First-principles data

With DFT-HSE06, we obtain for the (110) surface of Pd3Te2 in Cmcm (3.7 Å film) (remark: doubtful) an electronic density of states near the Fermi level (within about 0.2 eV) of 0.365 states/eV per atom.
With DFT-PBEsol, we obtain for Mg4PtPdGe2 in P-6m2 (remark: without LO-TO splitting) an ω_max(Γ) of 323 cm^-1.
With DFT-HSE06, we obtain for the (110) surface of Sr2Ir in Fm-3m (7.6 Å film) a calculated energy gap of 0.00 eV.
Calculations on Zn substituting for Si (4-fold site) in La2TiRh4Si3 in C222 (1 in 9) with PET-MAD-S 1.6 (machine-learned potential) yield a substitutional energy of 1.40 eV.